Relaxed structures from a DFT study of antisite disorder in PtAl (P213); long-range order parameter 0.00, where 1 is ordered and 0 random

They can include metastable forms, forms that only their symmetry keeps from distorting, and reference structures, such as a clean host or a free molecule. Many lattices were held, and may come from another functional. Learned potentials proposed many of the starting structures, and made any amorphous part.

A periodic cell (96 Al and 96 Pt atoms), relaxed in PBEsol with the lattice free:
192
Lattice="0.0985 -10.2759 -10.0495 -0.0207 -9.5301 9.3037 -15.5587 0.0544 0.0969" pbc="T T T"
Pt -9.73 -10.414 -8.588
Al -12.262 -10.015 -8.646
Al -4.987 -10.127 -8.54
Pt -3.437 -8.31 -7.503
Pt -13.661 -8.024 -7.523
Al -2.411 -10.816 -7.317
Pt -7.123 -9.736 -7.165
Al -5.328 -12.663 -7.129
Al -13.774 -12.589 -7.102
Pt -7.898 -12.407 -6.964
Al -15.026 -10.094 -6.83
Pt -2.961 -13.053 -6.29
Al -10.524 -6.676 -6.326
Al -9.458 -10.292 -6.067
Pt -4.685 -10.583 -5.902
Al -14.707 -6.234 -5.948
Al -11.479 -12.664 -5.755
Pt -1.483 -9.119 -5.791
Al -0.353 -12.779 -5.471
Pt -8.418 -7.982 -5.513
Pt -5.994 -6.314 -5.459
Al -1.74 -6.329 -5.319
Pt -13.442 -11.107 -5.155
Pt -9.324 -13.986 -5.003
Al -6.099 -8.788 -4.851
Pt -13.654 -13.891 -4.815
Pt -14.423 -8.538 -4.81
Pt -3.694 -7.744 -4.774
Pt -3.722 -4.895 -4.537
Al -2.8 -11.076 -4.394
Al -0.992 -15.431 -4.329
Al -4.157 -14.257 -4.318
Pt -0.379 -10.81 -3.988
Pt -10.737 -11.149 -3.946
Pt -10.72 -7.069 -3.938
Al -12.199 -9.198 -3.837
Al -8.416 -12.124 -3.663
Al -5.467 -11.68 -3.665
Pt -10.721 -4.134 -3.654
Pt -1.851 -13.266 -3.573
Al -9.365 -9.115 -3.555
Al -13.163 -6.754 -3.592
Pt -0.041 -6.389 -3.601
Al -14.061 -4.235 -3.604
Pt -6.64 -13.822 -3.476
Al -8.021 -6.595 -3.405
Pt -6.494 -4.553 -3.44
Pt -11.249 -13.764 -3.061
Al -1.73 -8.652 -3.135
Al -8.403 -15.596 -2.99
Pt -10.72 -16.572 -2.918
Al -13.301 -12.207 -2.921
Pt -4.422 -9.606 -2.894
Al -15.016 -17.337 -2.757
Pt -2.939 -15.829 -2.684
Al -12.92 -15.536 -2.682
Pt -5.663 -7.188 -2.707
Pt -15.109 -14.674 -2.415
Pt -2.746 -6.41 -2.436
Pt -14.127 -9.534 -2.236
Al -6.925 -17.616 -1.89
Al -5.344 -15.354 -1.917
Pt -4.07 -13.181 -1.934
Pt -2.173 -10.888 -1.858
Pt -4.441 -4.356 -1.78
Pt -8.847 -10.641 -1.734
Al -11.292 -6.197 -1.728
Pt -15.367 -12.059 -1.574
Al -6.64 -9.377 -1.616
Al -11.927 -3.318 -1.627
Pt -9.21 -7.608 -1.508
Al -15.179 -2.602 -1.523
Pt -12.782 -17.871 -1.395
Pt -8.753 -13.554 -1.431
Al -0.752 -5.145 -1.439
Al -10.146 -18.39 -1.296
Al -10.89 -12.023 -1.315
Pt -13.658 -5.192 -1.259
Pt -6.436 -11.974 -1.245
Pt -0.525 -7.622 -1.176
Pt -7.445 -2.716 -1.165
Al -1.518 -13.884 -1.082
Al -6.875 -5.319 -1.144
Pt -9.469 -4.645 -1.123
Pt -2.101 -2.941 -1.142
Pt -0.842 -16.571 -0.87
Al -10.691 -15.102 -0.916
Al -4.018 -7.862 -0.86
Al -2.491 -18.469 -0.807
Al -13.431 -7.747 -0.758
Pt -4.812 -17.509 -0.585
Pt -12.99 -13.617 -0.584
Al -4.271 -10.905 -0.539
Pt -7.263 -15.851 -0.268
Al -13.584 -11.011 -0.284
Al -14.938 -18.527 -0.182
Al -14.02 -15.852 -0.086
Pt -6.719 -7.486 -0.016
Al -9.738 -2.452 0.016
Al -3.063 -15.834 0.087
Al -10.021 -9.492 0.243
Pt -2.662 -5.485 0.246
Al -1.376 -1.064 0.234
Pt -5.066 -14.327 0.377
Pt -2.224 -9.308 0.384
Pt -5.239 -2.164 0.386
Al -0.76 -11.441 0.561
Al -11.481 -4.82 0.577
Pt -11.165 -17.071 0.713
Pt -7.547 -10.249 0.652
Pt -15.013 -9.122 0.737
Pt -11.368 -7.386 0.663
Al -8.967 -6.391 0.686
Pt -5.298 -4.867 0.714
Pt -2.843 -12.861 0.821
Al -8.94 -12.368 0.799
Al -14.265 -3.887 0.799
Pt -14.548 -1.182 0.814
Al -7.499 -0.921 0.863
Pt -11.533 -11.486 1.005
Al -8.709 -17.547 1.052
Pt -9.307 -14.933 1.179
Pt -4.926 -9.157 1.222
Al -7.449 -3.758 1.206
Al -3.203 -3.185 1.15
Al -1.133 -7.14 1.303
Al -11.785 -14.341 1.4
Pt -14.158 -6.487 1.38
Al -0.861 -17.298 1.552
Al -6.008 -17.062 1.64
Pt -5.431 -11.917 1.585
Al -12.648 -9.295 1.629
Pt -11.743 -2.248 1.553
Pt -1.024 -14.859 1.651
Al -14.379 -13.496 1.736
Al -4.228 -6.859 1.749
Al -6.949 -14.301 1.987
Pt -0.764 -2.929 2.115
Al -3.255 -10.828 2.201
Pt -7.177 -5.993 2.336
Pt -14.293 -11.13 2.377
Pt -8.779 -8.506 2.351
Al -4.031 -15.206 2.46
Al -9.904 -3.668 2.603
Al -2.243 -5.043 2.805
Pt -12.56 -4.59 2.768
Al -10.155 -10.532 2.93
Pt -10.369 -13.02 2.984
Al -6.666 -9.879 2.992
Al -0.294 -9.23 3.025
Pt -10.05 -6.134 3.047
Pt -7.764 -12.139 3.087
Pt -2.785 -8.532 3.069
Al -2.069 -13.18 3.223
Al -12.457 -7.156 3.165
Al -15.045 -4.902 3.233
Pt -4.766 -5.003 3.48
Pt -12.562 -14.71 3.761
Al -12.561 -12.21 3.775
Pt -5.489 -7.828 3.792
Pt -8.524 -14.694 3.93
Al -5.362 -12.676 3.924
Pt -0.891 -6.825 3.979
Pt -12.38 -9.577 4.139
Al -7.132 -4.262 4.179
Pt -1.968 -10.897 4.375
Al -7.933 -7.019 4.372
Al -10.266 -8.291 4.476
Al -15.175 -11.464 4.657
Pt -8.523 -10.235 4.94
Al -4.156 -9.724 4.918
Al -3.45 -6.67 4.926
Al -11.459 -5.239 4.976
Pt -13.855 -6.304 5.145
Pt -1.061 -13.334 5.555
Pt -14.899 -8.914 5.56
Al -8.492 -12.677 5.674
Al -10.802 -11.04 5.776
Al -1.766 -8.711 5.801
Al -3.376 -12.277 5.935
Al -6.47 -8.855 5.861
Pt -6.068 -6.173 5.92
Pt -5.757 -11.316 6.003
Pt -13.281 -11.345 6.192
Al -12.435 -8.179 6.236
Pt -8.78 -7.929 6.547
Pt -3.91 -8.163 6.988
Al -8.721 -10.216 7.477
Al -3.797 -10.522 7.94
Al -13.889 -9.756 7.944
Pt -11.296 -10.351 8.221
Pt -6.177 -9.606 8.215

A periodic cell (96 Al and 96 Pt atoms), relaxed in PBEsol with the lattice free:
192
Lattice="4.7335 -9.9535 4.2615 14.6613 5.4522 0.4919 0.225 6.2375 15.1098" pbc="T T T"
Al 0.853 0.275 0.87
Pt 5.129 0.265 1.14
Pt 11.314 3.734 1.49
Al 13.113 1.707 1.843
Pt 7.822 0.952 1.964
Al 4.045 -1.618 2.462
Al 3.214 1.177 2.485
Al 10.07 1.901 2.558
Pt 13.81 4.042 2.61
Pt 11.795 -0.239 2.724
Pt 10.453 -2.792 3.031
Pt 1.732 -0.797 2.965
Al 17.199 0.041 3.06
Al 5.723 -3.815 3.204
Pt 6.297 -1.007 3.316
Al 5.74 1.583 3.302
Pt 15.346 1.765 3.339
Al 11.62 5.317 3.322
Al 9.273 -4.953 3.385
Al 17.249 -2.856 3.841
Al 14.245 -0.354 3.872
Pt 3.409 -3.602 4.006
Pt 7.842 2.768 4.109
Pt 4.037 -6.397 4.242
Al 12.604 -2.581 4.191
Al 8.198 0.255 4.502
Al 14.124 -4.895 4.603
Pt 10.656 3.405 4.642
Al 14.157 5.534 4.596
Pt 3.655 2.299 4.745
Pt 8.184 -2.311 4.831
Pt 3.758 -0.731 4.864
Al 11.777 0.738 4.905
Al 13.466 2.976 4.869
Pt 9.02 -7.051 5.057
Al 6.479 -6.902 5.241
Al 5.987 3.509 5.518
Pt 5.65 -4.531 5.618
Al 5.784 -2.016 5.621
Pt 10.695 -1.552 5.55
Al 16.302 3.322 5.644
Pt 15.423 -3.134 5.748
Al 1.652 0.585 5.685
Pt 10.009 -4.472 5.756
Al 16.507 -0.853 5.896
Al 10.757 5.598 6.005
Al 11.978 -6.135 6.118
Al 5.115 0.861 6.093
Pt 13.424 -0.979 6.164
Pt 15.144 1.215 6.159
Pt 9.86 1.265 6.306
Pt 18.147 -3.133 6.392
Pt 12.702 -3.679 6.506
Al 8.761 3.505 6.512
Pt 3.255 -3.428 6.714
Al 4.141 -6.232 6.892
Al 7.723 -3.603 6.94
Al 8.634 -0.903 6.867
Pt 7.252 1.378 6.887
Pt 14.389 4.396 6.882
Pt 12.492 2.025 6.972
Al 12.991 6.636 6.999
Al 8.713 -6.002 7.213
Al 3.747 -1.116 7.443
Al 4.06 4.068 7.419
Pt 3.161 1.566 7.507
Al 11.403 -0.258 7.572
Pt 5.761 -8.052 7.657
Al 10.483 -3.033 7.692
Al 14.918 -2.144 8.004
Pt 5.621 -2.715 8.061
Pt 11.828 4.578 8.143
Pt 6.281 -5.428 8.212
Al 6.659 4.682 8.196
Pt 16.474 -0.063 8.282
Al 15.755 2.629 8.349
Pt 15.017 6.86 8.306
Pt 10.579 6.997 8.254
Al 13.911 0.469 8.458
Al 13.294 -4.792 8.586
Al 6.618 -0.433 8.564
Al 5.558 2.126 8.585
Al 10.714 2.383 8.761
Pt 17.17 -2.696 8.935
Pt 12.605 -2.012 8.933
Al 9.396 4.942 8.883
Pt 8.373 -2.226 8.952
Pt 9.32 0.401 9.007
Al 1.925 0.076 9.218
Pt 8.089 2.917 9.187
Al 3.85 -4.902 9.271
Pt 8.866 -4.82 9.465
Pt 13.472 2.946 9.456
Al 0.962 3.075 9.507
Pt 2.881 -2.37 9.577
Pt 4.362 0.056 9.647
Pt 3.584 3.25 9.789
Al 13.551 5.578 9.869
Al 11.388 -0.313 10.314
Al 6.412 -6.547 10.432
Al 10.609 -3.147 10.36
Pt 15.235 1.222 10.55
Pt 5.283 -3.452 10.737
Al 10.464 6.861 10.738
Al 11.618 4.053 10.754
Al 14.057 -1.265 10.906
Pt 16.677 -1.008 10.941
Pt 13.011 -3.933 11.025
Pt 6.546 -0.873 11.029
Pt 5.865 2.131 11.06
Al 8.082 1.142 11.168
Al 15.257 3.709 11.154
Al 7.599 4.112 11.302
Al 7.82 -3.034 11.389
Pt 9.334 -1.009 11.456
Pt 10.463 2.04 11.46
Al 3.21 1.282 11.566
Pt 4.446 -5.832 11.689
Al 4.024 -1.427 11.718
Al 13.033 1.668 11.693
Pt 15.287 6.226 11.689
Pt 8.169 6.621 11.691
Pt 1.654 3.383 11.877
Al 4.433 4.019 12.006
Al 13.496 8.105 12.115
Pt 12.226 5.926 12.176
Al 17.196 1.309 12.27
Pt 4.562 6.444 12.275
Pt 6.786 -4.84 12.66
Pt 11.878 -0.27 12.754
Pt 10.691 -2.996 12.879
Pt 10.578 8.051 12.875
Al 10.213 4.187 13.075
Pt 14.972 -0.366 13.164
Pt 14.921 2.41 13.238
Pt 5.643 -2.395 13.327
Al 17.29 -1.582 13.366
Al 6.332 0.028 13.406
Pt 8.205 2.539 13.389
Pt 6.63 5.016 13.435
Al 13.033 -2.325 13.579
Al 9.578 0.472 13.634
Al 13.202 4.101 13.57
Pt 3.713 0.208 13.833
Pt 5.404 2.411 13.762
Al 15.973 4.916 13.762
Pt 8.29 -1.67 13.892
Al 2.911 2.611 13.941
Pt 2.188 5.194 13.953
Al 8.828 -4.21 14.096
Pt 17.539 2.874 14.165
Al 11.788 9.733 14.181
Pt 13.938 6.502 14.434
Al 13.383 0.857 14.534
Pt 9.138 5.935 14.5
Al 14.891 8.786 14.501
Al 6.986 7.389 14.552
Pt 18.353 0.178 14.837
Al 4.51 4.676 14.762
Pt 13.817 11.006 15.078
Al 10.701 -1.978 15.196
Pt 9.073 8.869 15.161
Pt 11.511 4.479 15.314
Pt 11.403 7.364 15.425
Al 4.571 -2.106 15.538
Al 15.961 -0.148 15.457
Pt 11.199 0.536 15.529
Al 9.773 2.643 15.465
Pt 6.744 -3.503 15.561
Al 15.358 2.729 15.636
Al 6.827 1.725 15.685
Al 7.251 4.824 15.826
Al 1.98 3.914 16.127
Al 15.879 6.782 16.062
Al 7.691 -1.29 16.249
Pt 4.164 2.556 16.255
Al 13.775 4.96 16.376
Pt 16.968 4.58 16.471
Al 4.829 -4.594 16.553
Pt 5.065 0.052 16.567
Al 12.422 2.506 16.661
Al 12.783 -1.006 16.96
Pt 17.222 1.76 16.959
Al 9.678 5.341 16.951
Pt 14.352 0.896 17.084
Pt 8.089 3.074 17.278
Pt 10.166 -1.025 17.565
Pt 5.922 -2.121 18.109
Pt 7.324 0.305 18.086
Pt 14.956 3.504 18.067
Al 8.35 -2.636 18.718
Pt 11.982 0.911 18.724

A periodic cell (96 Al and 96 Pt atoms), relaxed in PBEsol with the lattice free:
192
Lattice="-0.4958 -10.64 -9.6323 0.6886 -10.3895 9.3806 -14.8521 -5.1136 -0.9518" pbc="T T T"
Al -7.851 -12.574 -9.16
Pt -4.909 -12.172 -8.936
Al -11.39 -14.583 -8.714
Pt -10.273 -12.343 -8.572
Al -13.005 -16.87 -8.268
Al -12.788 -12.224 -7.915
Pt -9.922 -16.447 -7.739
Al -4.632 -14.522 -7.618
Al -2.493 -12.444 -7.514
Pt -0.534 -10.836 -7.461
Al -4.888 -10.214 -7.382
Al -8.891 -14.194 -7.337
Pt -13.226 -14.553 -7.097
Pt -2.702 -9.083 -7.092
Al -9.258 -10.953 -6.845
Al -7.253 -16.334 -6.59
Al -11.325 -18.189 -6.155
Pt -4.488 -12.422 -6.084
Pt -2.646 -14.58 -6.017
Pt -6.726 -14.016 -5.991
Pt -10.737 -13.169 -5.983
Pt -11.985 -10.72 -6.022
Pt -13.461 -16.982 -5.698
Pt -0.627 -7.788 -5.724
Al -0.495 -13.228 -5.619
Pt -6.843 -11.062 -5.641
Pt -5.14 -8.417 -5.598
Pt -9.044 -17.739 -5.4
Al -13.743 -20.681 -5.256
Al -10.289 -15.493 -5.28
Pt -1.843 -11.032 -5.162
Al -13.536 -12.484 -5.149
Al -14.942 -14.844 -4.856
Al -8.6 -12.674 -4.847
Pt -4.752 -17.666 -4.718
Al -4.872 -15.153 -4.699
Al -2.898 -8.091 -4.567
Al -4.236 -10.467 -4.507
Pt -9.326 -9.971 -4.507
Pt -12.516 -14.542 -4.356
Al -11.839 -8.89 -4.176
Pt -14.204 -10.162 -4.07
Pt -8.128 -7.251 -4.054
Al -2.901 -12.947 -4.017
Al -7.193 -18.307 -3.752
Al -11.217 -11.923 -3.759
Al -6.705 -9.423 -3.767
Al -10.369 -19.428 -3.626
Pt -11.386 -17.05 -3.633
Pt -1.148 -14.832 -3.627
Al -13.485 -18.483 -3.53
Pt -5.441 -12.436 -3.51
Al -2.845 -16.709 -3.257
Pt -8.771 -16.152 -3.311
Pt -12.517 -20.678 -3.164
Al -7.169 -14.259 -3.208
Pt -5.42 -7.034 -3.192
Al -10.442 -6.637 -3.205
Pt -0.987 -7.439 -3.026
Pt -2.497 -9.9 -2.762
Al -4.329 -19.069 -2.706
Pt -6.012 -16.367 -2.655
Pt -0.689 -12.053 -2.748
Pt -9.503 -13.418 -2.638
Al -13.393 -15.929 -2.493
Al -8.517 -11.083 -2.474
Al -8.189 -20.724 -2.337
Pt -3.791 -14.555 -2.345
Al -3.104 -6.149 -2.287
Al -13.608 -22.824 -2.228
Al -14.587 -8.487 -2.24
Pt -9.993 -8.785 -2.074
Al -14.431 -11.881 -2.027
Pt -12.432 -10.321 -2.021
Pt -8.99 -18.471 -1.789
Pt -12.138 -13.718 -1.795
Al -4.476 -8.789 -1.726
Al -7.449 -8.154 -1.604
Al -9.357 -23.363 -1.497
Al -10.589 -15.749 -1.538
Al -4.03 -11.787 -1.516
Pt -6.305 -10.532 -1.451
Al -5.584 -21.412 -1.386
Pt -11.715 -18.666 -1.375
Pt -6.363 -19.035 -1.303
Pt -0.798 -16.369 -1.295
Al -1.599 -13.848 -1.283
Pt -14.729 -14.31 -1.092
Al -5.699 -5.971 -1.053
Al -4.228 -3.468 -1.062
Al -13.718 -20.068 -0.99
Pt -3.787 -17.093 -0.961
Pt -5.903 -13.55 -0.965
Al -10.761 -11.799 -0.977
Pt -11.556 -21.747 -0.853
Pt -14.55 -17.484 -0.884
Pt -8.122 -15.346 -0.843
Al -12.12 -8.134 -0.788
Pt -2.348 -7.988 -0.67
Pt -10.931 -5.95 -0.662
Al -1.657 -10.791 -0.596
Pt -3.289 -19.842 -0.435
Al -8.444 -5.195 -0.366
Al -8.216 -12.915 -0.347
Pt -1.927 -2.649 -0.279
Al -6.127 -16.558 -0.163
Al -1.069 -21.102 -0.141
Al -13.536 -24.473 0.002
Pt -8.762 -10.506 -0.013
Pt -3.546 -5.52 0.128
Pt -14.375 -22.135 0.248
Pt -14.433 -7.895 0.246
Al -9.496 -7.828 0.157
Al -3.952 -14.753 0.295
Al -13.483 -10.207 0.291
Pt -9.945 -17.206 0.439
Al -12.916 -13.051 0.45
Al -1.901 -17.811 0.461
Pt -4.077 -10.045 0.507
Al -8.08 -18.873 0.57
Al -12.475 -17.524 0.643
Pt -2.812 -12.565 0.704
Pt -7.083 -7.054 0.685
Pt -6.294 -4.137 0.679
Al -11.053 -19.961 0.788
Al -14.241 -15.585 0.925
Pt -6.561 -20.824 1.009
Pt -11.693 -15.131 0.962
Pt -1.157 -14.783 0.991
Al -5.416 -12.199 1.034
Al -6.544 -9.547 1.013
Al -4.538 -7.584 1.234
Al -1.417 -4.639 1.234
Pt -5.54 -18.349 1.327
Pt -10.231 -12.604 1.343
Pt -0.332 -6.866 1.347
Al -9.119 -14.811 1.421
Al -10.802 -10.118 1.387
Pt -6.479 -14.719 1.516
Al -1.891 -8.833 1.683
Pt -3.781 -16.444 2.048
Pt -8.803 -8.835 2.229
Pt -12.631 -8.635 2.191
Pt -12.764 -11.481 2.407
Al -8.282 -11.359 2.497
Al -13.84 -20.805 2.626
Pt -9.657 -19.034 2.6
Pt -8.204 -16.78 2.564
Pt -14.47 -13.783 2.622
Al -0.173 -13.082 2.645
Pt -2.775 -6.465 2.701
Pt -12.572 -18.682 2.814
Al -10.858 -16.694 2.885
Al -1.507 -16.441 2.876
Al -11.758 -13.768 3.001
Pt -2.689 -13.981 3.075
Al -3.299 -11.562 3.053
Al -7.097 -19.088 3.188
Pt -3.766 -9.176 3.21
Pt -6.228 -8.093 3.217
Pt -5.85 -11.143 3.267
Al -5.193 -13.622 3.442
Al -5.89 -16.542 3.457
Al -0.471 -5.893 3.784
Pt -10.704 -10.102 3.903
Pt -9.445 -12.998 4.05
Al -8.081 -15.011 4.219
Al -0.546 -10.849 4.416
Al -14.335 -18.331 4.501
Al -1.928 -8.199 4.568
Al -3.642 -15.684 4.684
Pt -7.993 -9.903 4.664
Al -13.572 -14.464 4.99
Pt -12.053 -16.789 5.061
Pt -12.021 -12.489 5.149
Pt -1.181 -15.294 5.161
Al -7.141 -12.324 5.18
Al -2.318 -13.056 5.344
Pt -5.944 -14.848 5.458
Al -10.786 -14.652 5.515
Pt -2.736 -10.462 5.504
Pt -5.551 -9.982 5.846
Pt -0.055 -7.134 6.017
Pt -9.551 -11.421 6.308
Pt -4.521 -12.537 6.423
Pt -8.537 -14.817 6.758
Pt 0.11 -11.26 7.113
Al -1.18 -9 7.21
Al -12.55 -16.007 7.528
Al -6.305 -13.726 7.668
Pt -11.257 -13.795 7.838
Al -2.519 -11.404 7.776
